La on Hf's site next to interstitial Cu in monoclinic HfO2 in P21/c (net spin 0 μB at charge 0 and 1 μB at charge -1, in a metastable form at charge 0) was studied in DFT-r2SCAN (remark: one charge is never the lowest (negative U); such energies were too low in their lab check), where its vertical excitation energy from the defect level to the CBM, initial charge state -1 equals 1.46 eV.

Within DD-r2SCAN, Sn incorporated on the Zr sublattice in m-ZrO2 (net spin 0 μB at charge 0 and 1 μB at charge -1) (remark: one charge is never the lowest (negative U); such values missed their lab check) is found to have a vertical excitation energy from the defect level to the CBM, initial charge state -1 of 2.23 eV.

Within DFT-HSE06, Sb incorporated on the Hf sublattice in hafnium zirconium oxide HfZrO4 in No. 7 (net spin 1 μB at charge -4 and 0 μB at charge -5) (remark: one charge is never the lowest (negative U); the same atoms are lower as another defect; an unsure charge correction; such energies were too low in their lab check) is found to have a vertical excitation energy from the defect level to the CBM, initial charge state -5 of 2.04 eV.

A Ga monovacancy next to an interstitial H atom in beta-Ga2O3 (on the Ga site with 4 O neighbours at a mean 1.84 Å, net spin 2 μB at charge +2 and 1 μB at charge +1) was studied in HISS (remark: the same atoms are lower as another defect; the host also self-traps holes; such values missed their lab check), where its vertical excitation energy from the VBM to the defect level, initial charge state +2 equals 4.50 eV.

Within DD-r2SCAN, a native Al interstitial in α-Al2O3 in No. 167 (net spin 0 μB at charge +3 and 1 μB at charge +2) (remark: one charge is never the lowest (negative U); such values missed their lab check) is found to have a vertical excitation energy from the defect level to the CBM, initial charge state +2 of 5.47 eV and a vertical emission energy for recombination of a valence band hole with the defect in charge state +2 of 4.68 eV.

Within DFT-r2SCAN, As incorporated on the N sublattice next to F incorporated on the N sublattice in gallium nitride GaN (net spin 0 μB at charge +2 and 1 μB at charge +1, in a metastable form at charge +2) (remark: one charge is never the lowest (negative U); such energies were too low in their lab check) is found to have a vertical excitation energy from the defect level to the CBM, initial charge state +1 of 1.88 eV and a vertical emission energy for recombination of a valence band hole with the defect in charge state +1 of 0.49 eV.

Within HISS, Sb incorporated on the Zn sublattice in zinc oxide ZnO (net spin 0 μB at charge +3 and 1 μB at charge +2, in a metastable form at charge +2) (remark: one charge is never the lowest (negative U); such values missed their lab check) is found to have a vertical excitation energy from the defect level to the CBM, initial charge state +2 of 2.20 eV and a vertical emission energy for recombination of a valence band hole with the defect in charge state +2 of 1.27 eV.

Within DFT-HSE06, P incorporated on the Si sublattice next to an interstitial H atom in alpha-quartz SiO2 in No. 154 (net spin 0 μB at charge 0 and 1 μB at charge -1) (remark: one charge is never the lowest (negative U); such energies were too low in their lab check) is found to have a vertical excitation energy from the defect level to the CBM, initial charge state -1 of 2.83 eV and a vertical emission energy for recombination of a valence band hole with the defect in charge state -1 of 4.99 eV.

O incorporated on the C sublattice next to Sc incorporated on the Si sublattice in 4H-SiC (on the hexagonal site of C and the quasi-cubic site of Si, net spin 1 μB at charge 0 and 0 μB at charge -1) was studied in DFT-r2SCAN (remark: such energies were too low in their lab check), where its vertical excitation energy from the defect level to the CBM, initial charge state -1 equals 0.93 eV and its vertical emission energy for recombination of a valence band hole with the defect in charge state -1 equals 1.67 eV.

A Ti monovacancy in rutile TiO2 in No. 136 (net spin 2 μB at charge 0 and 1 μB at charge -1) was studied in DD-r2SCAN (remark: one charge is never the lowest (negative U); depends on the cell's size; the host also self-traps holes; such values missed their lab check), where its vertical excitation energy from the VBM to the defect level, initial charge state 0 equals 3.07 eV.

C incorporated on the Si sublattice in beta-Si3N4 (net spin 0 μB at charge -2 and 1 μB at charge -3) was studied in DFT-r2SCAN (remark: one charge is never the lowest (negative U); such energies were too low in their lab check), where its vertical excitation energy from the defect level to the CBM, initial charge state -3 equals 1.93 eV and its vertical emission energy for recombination of a valence band hole with the defect in charge state -3 equals 3.05 eV.

Within DFT-HSE06, Sc on Y's site in cubic Y2O3 in Ia-3 (on the Y site with 6 O neighbours at a mean 2.28 Å, net spin 0 μB at charge 0 and 1 μB at charge -1) (remark: such energies were too low in their lab check) is found to have a vertical excitation energy from the defect level to the CBM, initial charge state -1 of 1.58 eV.

Within DFT-HSE06, Sn on In's site next to W on In's site in InGaZnO4 in P2/m (with its cations ordered, on the In site with 6 O neighbours at a mean 2.19 Å and the In site with 6 O neighbours at a mean 2.19 Å, net spin 1 μB at charge +3 and 2 μB at charge +2, in a metastable form at charge +2) (remark: the pair isn't bound at some charges; such energies were too low in their lab check) is found to have a vertical excitation energy from the defect level to the CBM, initial charge state +2 of 1.64 eV and a vertical emission energy for recombination of a valence band hole with the defect in charge state +2 of 1.38 eV.

Si incorporated on the Al sublattice next to a N monovacancy in aluminum nitride AlN (net spin 1 μB at charge -1 and 0 μB at charge -2, in a metastable form at charge -2) was studied in DFT-r2SCAN (remark: one charge is never the lowest (negative U); a lower electronic state was found; such energies were too low in their lab check), where its vertical excitation energy from the defect level to the CBM, initial charge state -2 equals 0.80 eV and its vertical emission energy for recombination of a valence band hole with the defect in charge state -2 equals 4.11 eV.

Substitutional Pd in cubic C in No. 227 (net spin 3 μB at charge -1 and 2 μB at charge -2) was studied in DFT-HSE06 (remark: such energies were too low in their lab check), where its vertical excitation energy from the defect level to the CBM, initial charge state -2 equals 0.38 eV and its vertical emission energy for recombination of a valence band hole with the defect in charge state -2 equals 4.92 eV.

An interstitial F atom in bixbyite In2O3 (net spin 2 μB at charge +1 and 1 μB at charge 0) was studied in DFT-HSE06 (remark: the same atoms are lower as another defect; the host also self-traps holes; such energies were too low in their lab check), where its vertical excitation energy from the VBM to the defect level, initial charge state +1 equals 1.23 eV.

Fe incorporated on the Mg sublattice in magnesium oxide MgO (net spin 4 μB at charge 0 and 3 μB at charge -1) was studied in DFT-r2SCAN (remark: such energies were too low in their lab check), where its vertical excitation energy from the defect level to the CBM, initial charge state -1 equals 1.83 eV and its vertical emission energy for recombination of a valence band hole with the defect in charge state -1 equals 3.86 eV.

N on O's site in rutile GeO2 in P42/mnm (net spin 1 μB at charge 0 and 0 μB at charge -1) was studied in DFT-r2SCAN (remark: such energies were too low in their lab check), where its vertical excitation energy from the defect level to the CBM, initial charge state -1 equals 2.17 eV, its vertical emission energy for recombination of a valence band hole with the defect in charge state -1 equals 0.33 eV and its vertical excitation energy from the VBM to the defect level, initial charge state 0 equals 2.48 eV.

O on As's site in zinc-blende GaAs in F-43m (net spin 0 μB at charge +1 and 1 μB at charge 0) was studied in DFT-HSE06 (remark: one charge is never the lowest (negative U); such energies were too low in their lab check), where its vertical excitation energy from the defect level to the CBM, initial charge state 0 equals 0.76 eV, its vertical emission energy for recombination of a valence band hole with the defect in charge state 0 equals 0.59 eV and its vertical excitation energy from the VBM to the defect level, initial charge state +1 equals 1.34 eV.

A S monovacancy in zinc-blende ZnS in No. 216 (net spin 0 μB at charge 0 and 1 μB at charge -1) was studied in DFT-HSE06 (remark: such energies were too low in their lab check), where its vertical excitation energy from the defect level to the CBM, initial charge state -1 equals 1.06 eV and its vertical emission energy for recombination of a valence band hole with the defect in charge state -1 equals 2.31 eV.

Within DD-r2SCAN, substitutional Bi next to an interstitial F atom in Si (net spin 0 μB at charge +2 and 1 μB at charge +1) (remark: one charge is never the lowest (negative U); the pair isn't bound at some charges; such values missed their lab check) is found to have a vertical excitation energy from the defect level to the CBM, initial charge state +1 of 0.61 eV and a vertical emission energy for recombination of a valence band hole with the defect in charge state +1 of 0.54 eV.

Within HISS, F incorporated on the O sublattice in wurtzite BeO in No. 186 (net spin 1 μB at charge -2 and 0 μB at charge -3, in a metastable form at charge -2) (remark: it has rearranged away from the named sites; one charge is never the lowest (negative U); such values missed their lab check) is found to have a vertical excitation energy from the defect level to the CBM, initial charge state -3 of 4.27 eV and a vertical emission energy for recombination of a valence band hole with the defect in charge state -3 of 6.58 eV.